First-principles data

HSE06 run on cubic ZnIr7 (Fm-3m, cubic), neutral Ir monovacancy (next to 12 Ir), Zn-rich environment, 32 atoms per supercell (remark: doubtful: it includes the strain energy of another functional's geometry) finished: energy of formation = 3.6 eV
HSE06 run on monoclinic ordered Hg0.4Zn0.5Cd0.1S0.6Te0.4 (Cm, monoclinic) (remark: doubtful: it includes the strain energy of another functional's geometry) finished: ΔH_mix relative to Hg2Cd3S3Te2 (R3m) and Hg2Zn3S3Te2 (R3m) = -1.639 meV atom⁻¹
PBEsol run on trigonal tristrontium dibismuthide (Sr3Bi2) (P-3m1, trigonal), (11-20) facet, t_film = 14.1 Å finished: valence band maximum below the vacuum level = 3.2 eV
r2SCAN+rVV10 run on ScNiC2 (P4/nmm), (100) surface, 8.3 Å film finished: surface formation energy = 2.5 J/m²
r2SCAN+D3(BJ)-ATM run on hexagonal SnPd2Ca (10-10) (P63/mmc, hexagonal), t_film = 3.9 Å finished: theoretical bandgap = 0.0 eV
r2SCAN run on orthorhombic dimagnesium tricarbide (Mg2C3) (Pnnm, orthorhombic), In-for-Mg substitution, 1/16 substitution finished: ΔE_sub = 3.2 eV
HSE06 run on Co3CuAl4 (P2/m), (110) surface, 9.2 Å film finished: electron work function = 4.6 eV
EAM (force field) run on trigonal CuAgCo2 (P3m1, trigonal) finished: Hill shear modulus = 42.14 GPa, Hill Young's modulus EH = 115.0 GPa, elastic stiffness constant C11 = 196.1 GPa, elastic stiffness constant C12 = 122.1 GPa, elastic stiffness constant C13 = 97.69 GPa, elastic stiffness constant C33 = 244.8 GPa
LDA run on monoclinic Sn3Pd8 (C2/m, monoclinic) finished: mean density of states in a window of roughly ±0.4 eV centred on EF = 0.434 states/eV per atom
PBEsol run on orthorhombic AlGa3BAs5 (Imm2, orthorhombic), Pb-for-Al substitution, 1/5 substitution finished: ΔE_sub = 2.2 eV
HSE06+D3(BJ) run on HfZr2TaSe8 (C2/m), Cl substituting for Se (site 4 of 4), 1 in 16 finished: mean density of states in a window of roughly ±0.4 eV centred on EF = 0.315 states/eV per atom
SG4 run on Pt6PdAl (P4/mmm), Ni substituting for Pd, 1 in 4 finished: mean density of states in a window of roughly ±0.4 eV centred on EF = 0.984 states/eV per atom